amorphous InGaZnO4 of low density (5.53 g/cm³), Zn atom (bonded to 4 O; to 5 O without the defect; 3.12 Å from the defect) at an O vacancy (charge +2; the missing O was bonded to 2 In and 1 Ga; nearest metals In at 2.5 Å, Ga at 3.0 Å, In at 3.0 Å, Zn at 3.1 Å and In at 3.3 Å)
functional: r2SCAN
remark: not checked against measurements; a learned potential made the glass; without the cell's charged background, about 0.2 eV higher per unit of positive charge; with the core hole its sign may differ
initial-state Zn 1s binding energy relative to the average for zinc in the defect-free film: -0.47 eV
initial-state Zn 1s core-level shift (CLS) from the same atom's binding energy in the pristine structure: -0.02 eV